zinc-blende SiGe (space group F-43m), Hg on Si's site, an ordered alloy, charge -1, spin 1/2, about Cs symmetry, nucleus: Ge with 3 Si at 2.36 to 2.39 Å and 1 Hg at 2.51 Å, 4.1 Å from the atom with the most spin, mean of 2 alike by HSE (remark: sensitive to the k-mesh; the isotropic part lacks core polarization) → a_iso(⁷³Ge) -3.39 MHz, ⁷³Ge dipolar hyperfine constant T (A∥ = a_iso + 2T) -2.17 MHz
wurtzite GaN, Fe(Ga)–Ge(Ga) complex, charge 0, spin 2, about C1 symmetry, nucleus: Ge with 4 N at 1.83 to 1.89 Å, part of the defect, 3.22 Å from the atom with the most spin by PBEsol on HSE06 geometries (remark: the isotropic part lacks core polarization) → a_iso(⁷³Ge) 2.10 MHz, ⁷³Ge dipolar hyperfine constant T (A∥ = a_iso + 2T) -0.07 MHz
diamond-cubic Ge (space group Fd-3m), S on Ge's site next to Si on Ge's site, at the measured lattice, charge +1, spin 1/2, about Cs symmetry, nucleus: Ge with 4 Ge at 2.44 to 2.45 Å, 3.92 Å from the atom with the most spin by DD-PBE0 on HSE06 geometries (remark: the isotropic part lacks core polarization) → a_iso(⁷³Ge) -17.6 MHz, ⁷³Ge dipolar hyperfine constant T (A∥ = a_iso + 2T) -1.42 MHz
alpha-quartz GeO2, Hf(Ge)–V(O) complex, charge +1, spin 1/2, about C1 symmetry, nucleus: Ge with 3 O at 1.77 to 1.78 Å, with the most spin by PBEsol on HSE06 geometries (remark: this charge is never the stable one; the isotropic part lacks core polarization) → a_iso(⁷³Ge) -602 MHz, ⁷³Ge dipolar hyperfine constant T (A∥ = a_iso + 2T) -19.3 MHz